DFT results

Formula, Space group, Case, Theory, Result
In4Ga2Al2Sb3As5, "Cm, monoclinic", -, PBE, volume 29 Å³/atom
Hf2ZrS2Se2Te2, "C2, monoclinic", -, rVV10, volume 27 Å³/atom
Ti2Mo2CN, "I-4m2, tetragonal", -, PBEsol, energy of formation -0.7 eV/atom
PbBi, "P4/mmm, tetragonal", "(110) surface, 9.8 Å film", PBEsol, density of states within about 0.2 eV of the Fermi level 0.614 states/eV per atom